Computed values

compound	functional	remark	upper-limit estimate of log10(k∞ / s⁻¹) at T = 200 °C	upper-limit estimate of log10(k∞ / s⁻¹) at T = 300 °C	upper-limit estimate of log10(k∞ / s⁻¹) at T = 400 °C
gas-phase reaction Al(NMe2)2(OH) → Al(NMe2)2 + OH	a collision-limit estimate on ωB97M-V//PBE0-D3(BJ)	not checked against measurements	-42.6	-32.1	-24.7